{"compound": "N_O defect near the interface between amorphous HfO2 and the amorphous In3GaZn2O8 beneath it", "system": "6.4 Å into the amorphous In3GaZn2O8 from interface 1, at a site bonded to 1 Ga + 2 In + 1 Zn", "method": "TASK", "remark": "one site in one model; the glass itself may hold the carrier; includes a wider rearrangement of the stack; the same calculation in HSE06 missed its lab check", "thermodynamic transition level ε(+2/-1) relative to the valence band maximum of amorphous In3GaZn2O8 [eV]": 0.76}